Computed values

At the DFT (r2SCAN) level, CoFeSnV (F-43m) shows a Bader volume averaged over V sites of 10.6 Å^3, a Bader volume averaged over Fe sites of 13.2 Å^3, a Bader volume averaged over Co sites of 13.2 Å^3 and a Bader volume averaged over Sn sites of 17.0 Å^3.

According to DFT (r2SCAN), KLiHfO3 (Cmcm) has a Bader volume averaged over K sites of 19.0 Å^3, a Bader volume averaged over Li sites of 2.6 Å^3, a Bader volume averaged over Hf sites of 10.3 Å^3 and a Bader volume averaged over O sites of 16.1 Å^3.